According to r2SCAN+rVV10, the reaction O-H* + HfCp2Cl2 → O-Hf(C5H5)Cl2* + CpH (HfCp2Cl2 = dichlorobis(cyclopentadienyl)hafnium) at a full inhibitor layer of (dimethylamino)trimethylsilane (bound by SiMe3(NMe2) + H* → SiC3H9* + C2H7N; 2.8 per nm²), less one molecule per cell, on amorphous SiO2 with 4.1 OH per nm² (1.45 nm² cell) (remark: not checked against measurements; one patch of a glass that a learned potential made; the slab has a lower form) has a ΔE‡ relative to the separated reactants of 1.20 eV, an activation energy from the adsorbed state of 2.04 eV, a ΔETS, inhibited minus uninhibited surface, each at its best site of 1.12 eV, a ΔE_rxn (separated reactants → adsorbed products) of 0.09 eV and a ΔE, separated reactants → separated products of 0.10 eV.